First-principles data

[DFT (r2SCAN)] am-Ga2O3, Ga atom (bonded to 5 O; 3.71 Å from the defect) at interstitial H (charge -1; as a hydroxyl; nearest metals Ga at 2.6 Å, Ga at 2.6 Å, Ga at 2.8 Å, Ga at 2.8 Å and Ga at 2.9 Å) (remark: such values missed their lab check; a learned potential made the glass; metals trap two of the electrons, and in HSE06 such forms are almost never as stable as charge +1): quadrupole interaction constant C_Q of the ⁷¹Ga nucleus = 13.1 MHz, η (EFG) = 0.40
[HSE06 on r2SCAN geometries] amorphous In-Ga-Zn oxide (In:Ga:Zn = 2:1:2), Ga atom (bonded to 4 O; 2.49 Å from the defect) at interstitial H (charge -1; as a hydroxyl; nearest metals Zn at 2.4 Å, Ga at 2.5 Å, Ga at 2.6 Å, In at 2.8 Å and Ga at 2.8 Å) (remark: such values missed their lab check; a learned potential made the glass; the structure isn't a minimum in HSE06; it may ionize in a larger cell; metals trap two of the electrons, and in HSE06 such forms are almost never as stable as charge +1; includes a lasting rearrangement of the glass): quadrupole interaction constant C_Q of the ⁷¹Ga nucleus = -13.2 MHz
[DFT (r2SCAN)] a-InGaZnO4 (cooling rate 270 K/ps), Ga atom (bonded to 4 O; 2.19 Å from the defect) at interstitial H (charge -1; as a hydroxyl; nearest metals Ga at 2.2 Å, In at 2.6 Å, In at 2.6 Å, Zn at 2.9 Å and In at 3.4 Å) (remark: such values missed their lab check; a learned potential made the glass; it may ionize in a larger cell; metals trap two of the electrons, and in HSE06 such forms are almost never as stable as charge +1; the sign means little, as η is near 1): quadrupole interaction constant C_Q of the ⁷¹Ga nucleus = -21.8 MHz, η (EFG) = 0.91
[DFT (r2SCAN)] amorphous phase of In-Ga-Zn-O with 5:1:3 cation stoichiometry, Ga atom (bonded to 4 O; 2.73 Å from the defect) at an O vacancy holding two H (charge 0; as two H on metals; the missing O was bonded to 2 In and 1 Zn; nearest metals In at 2.1 Å, In at 2.1 Å, Zn at 2.2 Å, In at 3.2 Å and Zn at 3.2 Å) (remark: such values missed their lab check; a learned potential made the glass): quadrupole interaction constant C_Q of the ⁷¹Ga nucleus = 14.9 MHz, η (EFG) = 0.47
[HSE06 on r2SCAN geometries] amorphous phase of In-Ga-Zn-O with 2:1:1 cation stoichiometry, Ga atom (bonded to 4 O; 2.37 Å from the defect) at interstitial H (charge -1; as a hydroxyl; nearest metals Ga at 2.4 Å, Zn at 2.5 Å, In at 2.6 Å, Zn at 2.7 Å and Ga at 3.1 Å) (remark: such values missed their lab check; a learned potential made the glass; metals trap two of the electrons, and in HSE06 such forms are almost never as stable as charge +1; includes a lasting rearrangement of the glass): quadrupole interaction constant C_Q of the ⁷¹Ga nucleus = -15.9 MHz
[LAK on r2SCAN geometries] amorphous phase of In-Ga-Zn-O with 10:1:1 cation stoichiometry, Ga atom (with a share of the trapped electrons; neighbours O at 1.82, 1.89 and 1.89 Å; nearest metal In at 3.05 Å; 1.81 Å from the defect) at an O vacancy (charge 0; the missing O was bonded to 2 In and 1 Ga; nearest metals Ga at 1.8 Å, In at 2.1 Å, In at 2.6 Å, In at 3.1 Å and In at 3.2 Å) (remark: such values missed their lab check; a learned potential made the glass; it may ionize in a larger cell): quadrupole interaction constant C_Q of the ⁷¹Ga nucleus = -9.5 MHz, η (EFG) = 0.58
[LAK on r2SCAN geometries] amorphous phase of In-Ga-Zn-O with 2:2:1 cation stoichiometry, Ga atom (bonded to 5 O at 1.89 to 2.00 Å), pristine structure from quench run 6 (remark: such values missed their lab check; a learned potential made the glass): quadrupole interaction constant C_Q of the ⁷¹Ga nucleus = 20.2 MHz
[HSE06 on r2SCAN geometries] amorphous phase of In-Ga-Zn-O with 3:1:1 cation stoichiometry, Ga atom (bonded to 4 O; 3.59 Å from the defect) at an O vacancy holding one H (charge -1; as H on metal; the missing O was bonded to 2 In and 2 Zn; nearest metals Zn at 2.0 Å, In at 2.3 Å, In at 2.4 Å, Ga at 2.5 Å and Zn at 2.6 Å) (remark: such values missed their lab check; a learned potential made the glass; it may ionize in a larger cell; metals trap two of the electrons, and in HSE06 such forms are almost never as stable as charge +1): quadrupole interaction constant C_Q of the ⁷¹Ga nucleus = -13.6 MHz
[r2SCAN with semicore states] amorphous phase of In-Ga-Zn-O with 1:2:1 cation stoichiometry, Ga atom (bonded to 4 O at 1.80 to 1.93 Å), pristine structure from quench run 2 (remark: such values missed their lab check; a learned potential made the glass): quadrupole interaction constant C_Q of the ⁷¹Ga nucleus = 21.7 MHz
[DFT (r2SCAN)] amorphous gallium zinc oxide with an atomic Ga:Zn ratio of 5:1, Ga atom (bonded to 4 O; 3.81 Å from the defect) at interstitial H (charge -1; as a hydroxyl; nearest metals Ga at 2.3 Å, Zn at 2.8 Å, Ga at 3.0 Å, Ga at 3.1 Å and Ga at 3.1 Å) (remark: such values missed their lab check; a learned potential made the glass; metals trap two of the electrons, and in HSE06 such forms are almost never as stable as charge +1): quadrupole interaction constant C_Q of the ⁷¹Ga nucleus = 12.2 MHz, η (EFG) = 0.79
[DFT (r2SCAN)] amorphous phase of In-Ga-Zn-O with 1:1:2 cation stoichiometry, Ga atom (bonded to 4 O at 1.82 to 1.87 Å), pristine structure from quench run 5 (remark: such values missed their lab check; a learned potential made the glass; the sign means little, as η is near 1): quadrupole interaction constant C_Q of the ⁷¹Ga nucleus = -7.8 MHz, η (EFG) = 0.94
[LAK on r2SCAN geometries] amorphous In-Ga-Zn oxide (In:Ga:Zn = 3:2:1), Ga atom (bonded to 4 O; 3.86 Å from the defect) at interstitial H (charge -1; as a hydroxyl; nearest metals Zn at 2.6 Å, Ga at 2.6 Å, In at 2.8 Å, Ga at 2.9 Å and Zn at 3.3 Å) (remark: such values missed their lab check; a learned potential made the glass; metals trap two of the electrons, and in HSE06 such forms are almost never as stable as charge +1; includes a lasting rearrangement of the glass): quadrupole interaction constant C_Q of the ⁷¹Ga nucleus = 14.1 MHz
[DFT (r2SCAN)] amorphous phase of In-Ga-Zn-O with 1:4:1 cation stoichiometry, Ga atom (neighbours O at 1.90, 1.90 and 1.91 Å; H at 1.56 Å; nearest metal Ga at 2.92 Å; 1.56 Å from the defect) at an O vacancy holding one H (charge -1; as H on metal; the missing O was bonded to 1 In and 2 Ga; nearest metals Ga at 1.4 Å, In at 1.9 Å, Ga at 2.1 Å, In at 3.4 Å and Ga at 3.5 Å) (remark: such values missed their lab check; a learned potential made the glass; metals trap two of the electrons, and in HSE06 such forms are almost never as stable as charge +1): quadrupole interaction constant C_Q of the ⁷¹Ga nucleus = 38.8 MHz, η (EFG) = 0.56
[LAK on r2SCAN geometries] amorphous indium gallium oxide with an atomic In:Ga ratio of 2:1, Ga atom (bonded to 4 O; 3.37 Å from the defect) at an O vacancy (charge 0; the missing O was bonded to 3 In and 1 Ga; nearest metals In at 1.7 Å, In at 2.0 Å, Ga at 2.2 Å, In at 2.7 Å and Ga at 3.3 Å) (remark: such values missed their lab check; a learned potential made the glass; includes a lasting rearrangement of the glass): quadrupole interaction constant C_Q of the ⁷¹Ga nucleus = 25.9 MHz
[LAK on r2SCAN geometries] amorphous gallium zinc oxide with an atomic Ga:Zn ratio of 2:1, Ga atom (bonded to 4 O at 1.80 to 1.94 Å), pristine structure from quench run 2 (remark: such values missed their lab check; a learned potential made the glass): quadrupole interaction constant C_Q of the ⁷¹Ga nucleus = -27.8 MHz
[HSE06 on r2SCAN geometries] amorphous In-Ga-Zn oxide (In:Ga:Zn = 4:2:3), Ga atom (bonded to 4 O; 2.42 Å from the defect) at an O vacancy (charge +2; the missing O was bonded to 1 In, 1 Ga and 1 Zn; nearest metals Zn at 2.1 Å, Ga at 2.4 Å, In at 2.5 Å, In at 3.0 Å and Zn at 3.0 Å) (remark: such values missed their lab check; a learned potential made the glass): quadrupole interaction constant C_Q of the ⁷¹Ga nucleus = 32.2 MHz
[r2SCAN with semicore states] amorphous indium gallium oxide with an atomic In:Ga ratio of 1:5, Ga atom (bonded to 5 O at 1.87 to 2.07 Å), pristine structure from quench run 1 (remark: such values missed their lab check; a learned potential made the glass): quadrupole interaction constant C_Q of the ⁷¹Ga nucleus = 13.7 MHz
[r2SCAN with semicore states] amorphous indium gallium oxide with an atomic In:Ga ratio of 1:1, Ga atom (bonded to 4 O at 1.81 to 1.86 Å) (the higher in coupling of 2 such), pristine structure from quench run 2 (remark: such values missed their lab check; a learned potential made the glass): quadrupole interaction constant C_Q of the ⁷¹Ga nucleus = 11.8 MHz
[HSE06 on r2SCAN geometries] amorphous gallium zinc oxide with an atomic Ga:Zn ratio of 1:1, Ga atom (bonded to 4 O at 1.82 to 1.91 Å), pristine structure from quench run 2 (remark: such values missed their lab check; a learned potential made the glass): quadrupole interaction constant C_Q of the ⁷¹Ga nucleus = -17.2 MHz
[DFT (r2SCAN)] amorphous phase of In-Ga-Zn-O with 1:3:2 cation stoichiometry, Ga atom (bonded to 4 O; 3.95 Å from the defect) at an O vacancy (charge 0; the missing O was bonded to 1 In, 1 Ga and 2 Zn; nearest metals Ga at 1.4 Å, Zn at 1.4 Å, In at 2.5 Å, Zn at 2.7 Å and Zn at 3.4 Å) (remark: such values missed their lab check; a learned potential made the glass): quadrupole interaction constant C_Q of the ⁷¹Ga nucleus = 19.0 MHz, η (EFG) = 0.56
[DFT (r2SCAN)] amorphous phase of In-Ga-Zn-O with 1:3:6 cation stoichiometry, Ga atom (bonded to 5 O; to 4 O without the defect; 2.46 Å from the defect) at interstitial H (charge +1; as a hydroxyl; nearest metals Zn at 2.4 Å, Ga at 2.4 Å, Ga at 2.5 Å, Ga at 2.5 Å and Zn at 2.6 Å) (remark: such values missed their lab check; a learned potential made the glass; includes a lasting rearrangement of the glass): quadrupole interaction constant C_Q of the ⁷¹Ga nucleus = -16.5 MHz, η (EFG) = 0.24
[DFT (r2SCAN)] amorphous indium gallium oxide with an atomic In:Ga ratio of 3:1, Ga atom (bonded to 4 O; 3.99 Å from the defect) at interstitial H (charge -1; as H on metal; nearest metals In at 1.8 Å, In at 2.1 Å, In at 3.1 Å, In at 3.5 Å and In at 3.7 Å) (remark: such values missed their lab check; a learned potential made the glass; usually not the lowest form at this charge): quadrupole interaction constant C_Q of the ⁷¹Ga nucleus = 17.5 MHz, η (EFG) = 0.57
[DFT (r2SCAN)] amorphous In-Ga-Zn oxide (In:Ga:Zn = 5:1:6), Ga atom (bonded to 4 O; 3.40 Å from the defect) at interstitial H (charge +1; as a hydroxyl; nearest metals Zn at 2.5 Å, Zn at 2.6 Å, In at 2.6 Å, In at 2.6 Å and In at 2.8 Å) (remark: such values missed their lab check; a learned potential made the glass): quadrupole interaction constant C_Q of the ⁷¹Ga nucleus = 22.9 MHz, η (EFG) = 0.27
[r2SCAN with semicore states] amorphous phase of In-Ga-Zn-O with 1:1:4 cation stoichiometry, Ga atom (bonded to 4 O at 1.82 to 1.88 Å) (the lower in coupling of 2 such), pristine structure from quench run 4 (remark: such values missed their lab check; a learned potential made the glass): quadrupole interaction constant C_Q of the ⁷¹Ga nucleus = 9.9 MHz